Within PBEsol, with HSE06's band energies, lithium hydride (P6_3/mmc, no. 194) (carriers: holes) is found to have a relative contribution of acoustic phonons to the hole resistivity of 25 % and a valence-band DOS mass m*_DOS based on HSE06 band energies of 1.14 m_e.